When La₄BiTeSe₂ (#10) is calculated with r2SCAN+rVV10, the bismuth electric field gradient (Vzz) is 1.93 ×10²¹ V/m², the Bi quadrupolar asymmetry parameter ηQ is 0.21, the magnitude of the Bi quadrupole coupling constant is 19.7 MHz, the maximum bismuth nuclear quadrupole resonance (NQR) frequency is 3.27 MHz, the tellurium electric field gradient (Vzz) is 2.59 ×10²¹ V/m² and the Te quadrupolar asymmetry parameter ηQ is 0.83.